Simulation summary

LaY2Sb3 (Immm) by r2SCAN+rVV10 -> permittivity at 633 nm (ε1) 9.1, permittivity at 633 nm (ε2) 11